Computed values

formula; space group; case; functional; remark; result
K4InGa3S8; #1; -; r2SCAN; -; average volume per atom 26.4 Å3/atom
Nb2CuAl3; #166; neutral Cu-on-Al antisite defect, 24-atom cell; r2SCAN; -; theoretical energy separation between the highest filled and lowest empty states 0.000 eV
Fe8Zn; #139; neutral Zn-on-Fe antisite defect (14-fold site), 27-atom cell; HISS; -; "near-Fermi-level density of states (DOS, window half-width ≈ 0.4 eV) 0.287 states/eV per atom; spin polarization around the Fermi energy -39.73 %; total magnetization of the cell 63.17 μB; maximum local spin moment 3.000 μB"
Y2Pd4ZnSi3; P-4m2; Cd substituting for Zn, 1 in 4; HSE06; doubtful: it includes the strain energy of another functional's geometry; substitution energy E_sub 0.79 eV